Simulation summary

HSE06 gives a (010)-oriented surface of Se6SnSr5 [C2/m, monoclinic] (6.5 Å film) a calculated Eg (direct) of 1.887 eV.

LDA predicts that AlSe2Y4 [P21/m, monoclinic] has a density of states within about 0.4 eV of the Fermi energy of 0.703 states/eV per atom.

PBEsol gives Ag substituting for Rh in Y3IrRhPtZn3 [P3] (1 in 6) a substitution energy of 0.9 eV.

PBEsol predicts that tin substituting for arsenic (SnAs) in AsP2Rb2 [Fmmm, orthorhombic] (1 in 6) has a calculated max. energy gap near EF of 0.475 eV and a calculated HOMO-LUMO gap of 0.000 eV.

LDA predicts that aluminum substituting for arsenic (AlAs) (site 2 of 2) in As5Ca8S [I-4, tetragonal] (1 in 10) has a density of states within about 0.4 eV of the Fermi energy of 0.092 states/eV per atom.

HSE06+D3(BJ) gives AlGa2Se3 [P-1, triclinic] a calculated energy gap of 1.8 eV.

HSE06 predicts that the (10-10) surface of Zr6Ga2Al [P-62m] (19.5 Å film) (remark: doubtful: it includes the strain energy of another functional's geometry) has an E_surf of 2.0 J m-2.

PBEsol gives cobalt substituting for manganese (CoMn) in GaGeMn [P4/nmm, tetragonal] (1 in 8) (remark: doubtful) a density of states within about 0.4 eV of the Fermi energy of 0.561 states/eV per atom, a spin polarization near EF of -37.88 %, a net spin magnetization integrated over the cell of 10.4 μ_B and a largest atomic spin magnetic moment of 1.751 μ_B.

HSE06 predicts that a (100)-oriented surface of CaH4KRb [I4mm, tetragonal] (6.6 Å film) has a calculated Eg (direct) of 3.965 eV.

PBEsol gives titanium substituting for chromium (TiCr) (next to 2 Br and 4 Te) in a sheet of ordered CrTeBr0.5I0.5 (1 in 12) a density of states within about 0.4 eV of the Fermi energy of 0.307 states/eV per atom, a spin polarization near EF of 72.62 %, a net spin magnetization integrated over the cell of 34.23 μ_B and a largest atomic spin magnetic moment of 3.084 μ_B.

HSE06 gives a (110)-oriented surface of CoGeMgRu [F-43m, cubic] (10.4 Å film) a vacuum work function of 4.1 eV.

EAM (force field) predicts that FePt4Pd4 [I4/mmm] has a softest optical mode frequency at q = 0 (negative if unstable) of 81.71 1/cm.

HSE06 predicts that a (101)-oriented surface of AcAsOZn [P4/nmm, tetragonal] (3.8 Å film) has an electron affinity (EA) of 1.9 eV.

PBEsol predicts that neutral indium on the arsenic site (InAs) in ordered InP0.5As0.5 [P3m1, trigonal] (36-atom cell) has a density of states within about 0.4 eV of the Fermi energy of 0.351 states/eV per atom.

SevenNet-l3i5 (machine-learned potential) predicts that CrMo5P4Zr [Amm2, orthorhombic] has a volume of 15 Å³/atom.

HSE06 predicts that a (001) film of MgRuO4 (about 8 Å thick ({101} on the underlying tetragonal axes), with S for the outermost O) (remark: doubtful) has an electron affinity (EA) of 5.9 eV.

rev-vdW-DF2 predicts that AuNb7 [P4/mmm, tetragonal] has a density of states within about 0.4 eV of the Fermi energy of 0.904 states/eV per atom.

HSE06 predicts that a neutral vacancy on the gallium sublattice (VGa) (site 1 of 2) in Al3Ga2InSb6 [Pm, monoclinic] (48-atom cell) has a calculated max. energy gap near EF of 1.010 eV and a calculated HOMO-LUMO gap of 0.000 eV.

BEEF-vdW predicts that Sc4Rh8Zn2CdGa [I4/mmm] has a calculated energy gap of 0.0 eV.

optPBE-vdW gives strontium thioaluminate [Cccm, orthorhombic] a calculated max. energy gap near EF of 3.877 eV and a calculated HOMO-LUMO gap of 3.877 eV.

HSEsol predicts that a (10-11)-oriented surface of MgN2Zn2 [P-3m1, trigonal] (7.7 Å film) has a VBM depth below vacuum of 4.5 eV.

HISS+SOC gives arsenic substituting for phosphorus (AsP) in BaMg2O8P2 [R-3, rhombohedral] (12.5% As) a calculated max. energy gap near EF of 8.226 eV and a calculated HOMO-LUMO gap of 8.226 eV.

BLYP predicts that ordered Cs0.5K0.5ScTe2 [C2/m, monoclinic] (remark: doubtful) has an electron effective mass of 0.75 m_e.

rev-vdW-DF2 predicts that BrH2HgN [Pmma, orthorhombic] has a bulk modulus K of 31 GPa.